First-principles data

TaW5Mo2 (space group I4/mmm) was studied in PET-OMat-S (machine-learned potential), where its elastic modulus C44 equals 102.9 GPa, its ν (Hill average) equals 0.311, its vL (polycrystal) equals 5.089 km/s, its transverse sound velocity vt of the polycrystalline aggregate equals 2.663 km/s and its Debye characteristic temperature from elastic data equals 349.9 K.
YSc5N6 (space group P-3m1) was studied in PET-MAD-S 1.6 (machine-learned potential), where its elastic modulus C44 equals 157.3 GPa, its ν (Hill average) equals 0.169, its vL (polycrystal) equals 9.179 km/s, its transverse sound velocity vt of the polycrystalline aggregate equals 5.793 km/s and its Debye characteristic temperature from elastic data equals 833.6 K.
SrMgAg2In2 (space group #164) was studied in PET-MAD-S 1.6 (machine-learned potential), where its elastic modulus C44 equals 12.36 GPa, its ν (Hill average) equals 0.325, its vL (polycrystal) equals 3.383 km/s, its transverse sound velocity vt of the polycrystalline aggregate equals 1.724 km/s and its Debye characteristic temperature from elastic data equals 197.8 K.
Within MACE-MPA-0 (machine-learned potential), Mg3Sc2Rh (space group #123) is found to have an elastic modulus C44 of 35.42 GPa, a ν (Hill average) of 0.302, a vL (polycrystal) of 4.940 km/s, a transverse sound velocity vt of the polycrystalline aggregate of 2.628 km/s and a Debye characteristic temperature from elastic data of 315.5 K.
CaY2Ag2Au (space group #107) was studied in MACE-MPA-0 (machine-learned potential), where its elastic modulus C44 equals 25.64 GPa, its ν (Hill average) equals 0.284, its vL (polycrystal) equals 3.446 km/s, its transverse sound velocity vt of the polycrystalline aggregate equals 1.893 km/s and its Debye characteristic temperature from elastic data equals 216.4 K.
Within PET-OMat-S (machine-learned potential), ScRhPt2 (space group #123) is found to have an elastic modulus C44 of 125.0 GPa, a ν (Hill average) of 0.290, a vL (polycrystal) of 4.751 km/s, a transverse sound velocity vt of the polycrystalline aggregate of 2.585 km/s and a Debye characteristic temperature from elastic data of 342.7 K.
BaCaF2 (space group #166) was studied in SevenNet-l3i5+D3(BJ) (machine-learned potential), where its elastic modulus C44 equals 15.15 GPa, its ν (Hill average) equals 0.411, its vL (polycrystal) equals 3.457 km/s, its transverse sound velocity vt of the polycrystalline aggregate equals 1.345 km/s and its Debye characteristic temperature from elastic data equals 154.9 K.
Within PET-OMAD-S (machine-learned potential), La2SbSe (space group R-3m) is found to have an elastic modulus C44 of 51.65 GPa, a ν (Hill average) of 0.312, a vL (polycrystal) of 3.875 km/s, a transverse sound velocity vt of the polycrystalline aggregate of 2.025 km/s and a Debye characteristic temperature from elastic data of 215.5 K.
V3Hg (space group #223) was studied in GGA-PBEsol, where its elastic modulus C44 equals 33.44 GPa, its maximum atom-resolved spin moment equals 0.332 μ_B, its ν (Hill average) equals 0.367, its vL (polycrystal) equals 4.981 km/s, its transverse sound velocity vt of the polycrystalline aggregate equals 2.284 km/s and its Debye characteristic temperature from elastic data equals 314.3 K.
Fe8Co2SnGe (space group I4/mmm) was studied in PET-OMat-S (machine-learned potential), where its elastic modulus C44 equals 77.82 GPa, its ν (Hill average) equals 0.276, its vL (polycrystal) equals 4.884 km/s, its transverse sound velocity vt of the polycrystalline aggregate equals 2.719 km/s and its Debye characteristic temperature from elastic data equals 390.3 K.
Within MACE-MPA-0 (machine-learned potential), La4Pt3O8 (space group #139) is found to have an elastic modulus C44 of 4.54 GPa and a ν (Hill average) of 0.412.
V3Co4Zn (space group #166) was studied in MACE-MPA-0 (machine-learned potential), where its elastic modulus C44 equals 35.00 GPa, its ν (Hill average) equals 0.400, its vL (polycrystal) equals 5.319 km/s, its transverse sound velocity vt of the polycrystalline aggregate equals 2.176 km/s and its Debye characteristic temperature from elastic data equals 321.0 K.
Within SevenNet-0 (machine-learned potential), Li2CdPbO4 (space group I-42m) (remark: doubtful: it relaxed to a cell whose proportions differ from the given one's by over 8%) is found to have an elastic modulus C44 of 32.53 GPa, a ν (Hill average) of 0.334, a vL (polycrystal) of 3.879 km/s, a transverse sound velocity vt of the polycrystalline aggregate of 1.937 km/s and a Debye characteristic temperature from elastic data of 268.4 K.
YCuMg5 (space group P4/mmm) was studied in PET-OMat-S (machine-learned potential), where its elastic modulus C44 equals 25.22 GPa and its ν (Hill average) equals 0.279.
Sc3Pt2Mg (space group #123) was studied in MACE-MPA-0 (machine-learned potential), where its elastic modulus C44 equals 44.44 GPa, its ν (Hill average) equals 0.308, its vL (polycrystal) equals 3.764 km/s, its transverse sound velocity vt of the polycrystalline aggregate equals 1.983 km/s and its Debye characteristic temperature from elastic data equals 245.5 K.
BaLi4As2 (space group #166) was studied in PET-OMat-S (machine-learned potential), where its elastic modulus C44 equals 23.35 GPa, its ν (Hill average) equals 0.172, its vL (polycrystal) equals 4.493 km/s, its transverse sound velocity vt of the polycrystalline aggregate equals 2.829 km/s and its Debye characteristic temperature from elastic data equals 336.5 K.
Sr3LaY3O9 (space group R3) was studied in MACE-MPA-0+D3(BJ) (machine-learned potential), where its elastic modulus C44 equals 21.86 GPa, its ν (Hill average) equals 0.347, its vL (polycrystal) equals 5.579 km/s, its transverse sound velocity vt of the polycrystalline aggregate equals 2.697 km/s and its Debye characteristic temperature from elastic data equals 352.3 K.
Within MACE-MPA-0 (machine-learned potential), Al3Ga2As5 (space group #160) is found to have an elastic modulus C44 of 29.57 GPa, a ν (Hill average) of 0.304, an empirically predicted hardness HV of 5.206 GPa, a vL (polycrystal) of 5.399 km/s, a transverse sound velocity vt of the polycrystalline aggregate of 2.863 km/s and a Debye characteristic temperature from elastic data of 332.6 K.
Within PET-MAD-S 1.6 (machine-learned potential), MgLaZnIn2 (space group #119) is found to have an elastic modulus C44 of 33.67 GPa, a ν (Hill average) of 0.304, a vL (polycrystal) of 3.958 km/s, a transverse sound velocity vt of the polycrystalline aggregate of 2.102 km/s and a Debye characteristic temperature from elastic data of 241.8 K.
Within SevenNet-l3i5 (machine-learned potential), CaRuRhP2 (space group I-4m2) is found to have an elastic modulus C44 of 39.70 GPa, a ν (Hill average) of 0.303, a vL (polycrystal) of 5.229 km/s, a transverse sound velocity vt of the polycrystalline aggregate of 2.780 km/s and a Debye characteristic temperature from elastic data of 365.5 K.
Within SevenNet-0 (machine-learned potential), KHI2 (space group I4/mcm) is found to have an elastic modulus C44 of 1.77 GPa, a ν (Hill average) of 0.301, a vL (polycrystal) of 2.033 km/s, a transverse sound velocity vt of the polycrystalline aggregate of 1.085 km/s and a Debye characteristic temperature from elastic data of 106.6 K.
Within PET-OMat-S (machine-learned potential), ZnAlSbTe (space group #160) is found to have an elastic modulus C44 of 23.11 GPa, a ν (Hill average) of 0.264, a vL (polycrystal) of 4.099 km/s, a transverse sound velocity vt of the polycrystalline aggregate of 2.321 km/s and a Debye characteristic temperature from elastic data of 247.6 K.
ScCuTe2 (space group #113) was studied in MACE-MPA-0 (machine-learned potential), where its elastic modulus C44 equals 28.17 GPa, its ν (Hill average) equals 0.282, its vL (polycrystal) equals 3.617 km/s, its transverse sound velocity vt of the polycrystalline aggregate equals 1.992 km/s and its Debye characteristic temperature from elastic data equals 224.9 K.
Within PET-MAD-S 1.6+D3(BJ) (machine-learned potential), RbRhO2 (space group #166) is found to have an elastic modulus C44 of 61.98 GPa, a ν (Hill average) of 0.271, a vL (polycrystal) of 5.774 km/s, a transverse sound velocity vt of the polycrystalline aggregate of 3.238 km/s and a Debye characteristic temperature from elastic data of 452.8 K.